First-principles data

Formula; Case; Functional; Remark; Result
hydroxylated monoclinic HfO2(-111), with 2.3 terminal OH and 2.3 bridging OH per nm²; reaction O-H* + RuCp2 → O-Ru(C5H5)* + CpH (RuCp2 = bis(cyclopentadienyl)ruthenium), 1.31 nm² cell; r2SCAN+rVV10; "not checked against measurements; the reference surface relaxed to a lower form"; "reaction energy from the separated reactants to the adsorbed products 0.55 eV; overall energy change of reaction from isolated reactants to isolated products 2.17 eV; ΔEr for non-interacting reactants going to non-interacting products, with the surface annealed 0.76 eV; desorption energy E_des of the gas-phase product 1.62 eV"
TiN(111), with a full layer of O in the places of the next N, and H on one O in three, carrying the product of O-H* + CoCp(CO)2 → O-Co(CO)2* + CpH; reaction Co(CO)2* + H2 → CoH(CO)2* + H* (with that H on an atom that held the fragment), 0.93 nm² cell, gas at 10 Pa; transition-state theory on rev-vdW-DF2//r2SCAN+rVV10; "not checked against measurements; includes a rearrangement of the surface; the precursor's own reaction is doubtful; the product can fall back, so it assumes a further step that takes 1 s; with estimated vibrations"; "log10 of the net rate per site in s⁻¹ at 150 °C, for this reaction in the absence of competing ones -16.5; log10 of the net rate per site in s⁻¹ at 250 °C, for this reaction in the absence of competing ones -15.5; log10 of the net rate per site in s⁻¹ at 350 °C, for this reaction in the absence of competing ones -14.9; log10 of the net rate per site in s⁻¹ at 450 °C, for this reaction in the absence of competing ones -14.4"